r2SCAN+rVV10 gives the reaction Hf(MeCp)2Me(OMe) → Hf(MeCp)2(OMe)* + Me* (Hf(MeCp)2Me(OMe) = methoxo(methyl)bis(methylcyclopentadienyl)hafnium) on clean TiN(100) (in-plane cell area 1.16 nm²) (remark: crowded by its periodic images) a Bader partial charge on the reacting Ti atom in the transition-state structure of 1.81 e, a Bader partial charge on the reacting Hf atom in the transition-state structure of 2.13 e and a Bader partial charge on the reacting C atom in the transition-state structure of -0.42 e.